Compound & Symmetry & System & Method & ΔE_CO* (BEEF-vdW) [eV] \\
\hline
orthorhombic platinum monogermanide & - & (210) slab, slab: large & BEEF-vdW, on RPBE's structures & -0.98 \\
Ta2V3Ge & P63/mmc & (10-10) surface & BEEF-vdW, on RPBE's structures & -3.08 \\